Simulation summary

r2SCAN predicts that the (10-10) surface of Hf3RhAu2Al3 [P-62m] (17.3 Å film) has a mean NN distance of 2.609 angstrom, a film thickness t from the outermost nuclear positions of 15.82 angstrom and a minimum nearest-neighbour distance of 2.496 angstrom.